Simulation summary

Task: estimate the DFT-PBEsol result for CdPt3 (space group Pm-3m).
Answer: average DOS within approximately ±0.4 eV of the Fermi level 0.799 states/eV per atom

Q: What does DFT (LDA) give for Cl_Te in 1T-zirconium ditelluride (1 out of 18)?
A: The average DOS within approximately ±0.4 eV of the Fermi level is 0.352 states/eV per atom.

Q: What does r²SCAN+rVV10 give for Co_Fe in LiFeP (space group P4/nmm) (1 out of 8)?
A: The average DOS within approximately ±0.4 eV of the Fermi level is 0.411 states/eV per atom.

Q: What does DFT-r2SCAN give for ordered Ga2.5Al0.5N2P (space group P3m1)?
A: The average DOS within approximately ±0.4 eV of the Fermi level is 0.048 states/eV per atom.

Q: What does rVV10 give for neutral Va_Nb in NbMoTe4 (space group P-6m2) (supercell of 24 atoms)?
A: The average DOS within approximately ±0.4 eV of the Fermi level is 0.411 states/eV per atom.

Q: What does DFT-PBEsol give for PtSSe (space group P3m1) (remark: doubtful)?
A: The average DOS within approximately ±0.4 eV of the Fermi level is 0.197 states/eV per atom.

Q: What does DFT-PBE give for a sheet of TaSn2Se6?
A: The average DOS within approximately ±0.4 eV of the Fermi level is 0.252 states/eV per atom.

Q: What does DFT-PBEsol give for O_N in Hf2CN (space group P4/mmm) (1 out of 8)?
A: The average DOS within approximately ±0.4 eV of the Fermi level is 0.231 states/eV per atom.

Q: What does optB88-vdW give for neutral Va_Ru in TiRu2Al (space group P4/mmm) (supercell of 32 atoms) (remark: doubtful)?
A: The average DOS within approximately ±0.4 eV of the Fermi level is 0.526 states/eV per atom.

Task: estimate the DFT-PBEsol result for neutral Va_Si (next to 4 Co, 2 Ni and 2 Si) in CoNiSi2 (space group Pmc2_1) (supercell of 32 atoms).
Answer: average DOS within approximately ±0.4 eV of the Fermi level 0.437 states/eV per atom

Task: estimate the GFN1-xTB (tight binding) result for a neutral Si vacancy (site 2 of 2) in Ge3Si2C3 (space group P3m1) (32-atom cell).
Answer: average DOS within approximately ±0.4 eV of the Fermi level 0.139 states/eV per atom

Task: estimate the r²SCAN+D3(BJ) result for HfNbS4 (space group P-3m1).
Answer: average DOS within approximately ±0.4 eV of the Fermi level 0.334 states/eV per atom

Task: estimate the DFT-PBE result for a neutral N vacancy in WN (space group P63mc) (36-atom cell).
Answer: average DOS within approximately ±0.4 eV of the Fermi level 0.674 states/eV per atom

Task: estimate the DFT (LDA) result for neutral Va_In in Na3In (space group I4/mmm) (supercell of 32 atoms).
Answer: average DOS within approximately ±0.4 eV of the Fermi level 0.487 states/eV per atom

Q: What does DFT-PBE give for neutral Va_Ag (next to 8 Ag and 4 Sn) in Ag6InSn (space group P4/mmm) (supercell of 32 atoms) (remark: doubtful)?
A: The average DOS within approximately ±0.4 eV of the Fermi level is 0.286 states/eV per atom.

Task: estimate the DFT-PBEsol result for neutral Va_Mn in β-manganese dioxide (supercell of 24 atoms).
Answer: average DOS within approximately ±0.4 eV of the Fermi level 0.477 states/eV per atom, DOS spin polarization near E_F -15.36 %, net spin magnetization integrated over the cell 3.485 μ_B and largest atomic spin magnetic moment 1.902 μ_B

Task: estimate the DFT-PBE result for TiVSiGe (space group Pmm2).
Answer: average DOS within approximately ±0.4 eV of the Fermi level 0.690 states/eV per atom

Q: What does DFT-r2SCAN give for ordered ThAs0.5P0.5 (space group P4/mmm)?
A: The average DOS within approximately ±0.4 eV of the Fermi level is 0.679 states/eV per atom, the G_Hill is 37.70 GPa, the modulus of elasticity (Hill average) is 101.0 GPa, the ΔE_mix vs. Pm-3m ThP and Pm-3m ThAs is 11.16 meV/atom, the Poisson's ratio (Hill) is 0.340 and the aggregate compressional wave velocity V_P is 3.927 km/s.

Task: estimate the DFT-r2SCAN result for As_Si in CaGeSi (space group Cm) (1 out of 12) (remark: doubtful).
Answer: average DOS within approximately ±0.4 eV of the Fermi level 0.213 states/eV per atom

Q: What does RPBE give for Cu substituting for Ag in KMo2AgC2 (space group P-6m2) (1 in 4)?
A: The average DOS within approximately ±0.4 eV of the Fermi level is 0.666 states/eV per atom.

Q: What does DFT-PBEsol give for B_N (next to 4 Nb and 2 Ta) in ordered Ta0.25Nb0.75N (space group Fmm2) (doped with 12.5% boron)?
A: The average DOS within approximately ±0.4 eV of the Fermi level is 0.340 states/eV per atom.

Task: estimate the LDA (VWN) result for Zr4Ti4N5 (space group P-4m2).
Answer: average DOS within approximately ±0.4 eV of the Fermi level 0.601 states/eV per atom

Q: What does DFT-PBEsol give for Cu_Ge in ordered TiGe0.5Si1.5 (space group C2) (1 out of 6)?
A: The average DOS within approximately ±0.4 eV of the Fermi level is 0.434 states/eV per atom.

Task: estimate the r²SCAN+SOC result for neutral Rh_Pd in RhPd2 (space group P-3m1) (supercell of 27 atoms).
Answer: average DOS within approximately ±0.4 eV of the Fermi level 1.627 states/eV per atom

Q: What does DFT (LDA) give for Zr substituting for Ti (site 2 of 2) in HfTi3Si8 (space group C222) (1 in 6)?
A: The average DOS within approximately ±0.4 eV of the Fermi level is 0.333 states/eV per atom.

Q: What does DFT-PBEsol give for neutral Va_Rh in Zr2Rh (space group I4/mcm) (supercell of 24 atoms)?
A: The average DOS within approximately ±0.4 eV of the Fermi level is 1.286 states/eV per atom.

Q: What does DFT-r2SCAN give for Ni2FePt (space group P4/mmm)?
A: The average DOS within approximately ±0.4 eV of the Fermi level is 0.571 states/eV per atom, the DOS spin polarization near E_F is -54.37 % and the largest atomic spin magnetic moment is 3.328 μ_B.

Q: What does DFT-PBE give for a neutral W vacancy in WGeSi (space group I4mm) (under -1% of biaxial strain in the (001) plane, 27-atom cell)?
A: The average DOS within approximately ±0.4 eV of the Fermi level is 0.210 states/eV per atom.

Q: What does DFT-PBE give for In4NP2Sb (space group P-4m2) (remark: doubtful)?
A: The average DOS within approximately ±0.4 eV of the Fermi level is 0.135 states/eV per atom.

Task: estimate the PBEsol+D3(BJ) result for a neutral Hg vacancy in Ba2CuHgS4 (space group P4/mmm) (32-atom cell) (remark: doubtful).
Answer: average DOS within approximately ±0.4 eV of the Fermi level 0.320 states/eV per atom

Task: estimate the RPBE result for B1 tantalum carbide (remark: doubtful).
Answer: average DOS within approximately ±0.4 eV of the Fermi level 0.300 states/eV per atom

Task: estimate the DFT-PBE result for Pd substituting for Pt in CoPtAl2 (space group P4/mmm) (25% Pd).
Answer: average DOS within approximately ±0.4 eV of the Fermi level 0.407 states/eV per atom, DOS spin polarization near E_F 7.14 %, net spin magnetization integrated over the cell 3.092 μ_B and largest atomic spin magnetic moment 0.809 μ_B